Simulation summary

According to r2SCAN, Mg8TiSi3Se16 (#6) has an average first-shell bond length around the Se site of 2.490 angstrom. According to r2SCAN, BaSeCl (C2/m) has an average first-shell bond length around the Se site of 2.404 angstrom. At the r2SCAN level, Cu2WSe5 (#12) shows an average first-shell bond length around the Se site of 2.426 angstrom. According to r2SCAN, CaNb2Se6 (#12) has an average first-shell bond length around the Se site of 2.540 angstrom.